Computed values

crystal & system & functional & remark & net per-cycle Ir growth at 200 °C [atoms/nm²] \\
\hline
thermal ALD of Ir on Ir(111) from Ir(EtCp)(chd), then H2O2 & doses: 10 Pa for 2 s then 100 Pa for 10 s, with 5 s purges, chd: 1,3-cyclohexadiene & a mean-field microkinetic model on rev-vdW-DF2 (worse than guessing on published processes) & this model missed its lab check; the model has no sink for the precursor's carbon, so any that stays limits growth; no growth of Ir, with solid IrO2 favoured; that may be false, as this functional puts deposition too far uphill & 0.00 \\